{"compound": "ringwoodite (Mg2O4Si)", "system": "Rh_Mg defect, 1/8 substitution", "method": "HSE06", "substitution energy [eV]": 5.22}
{"compound": "tetragonal Co3Fe2IrTi6", "space_group": "#107", "method": "r2SCAN", "remark": "doubtful", "net magnetic moment [μB per atom]": 0.29}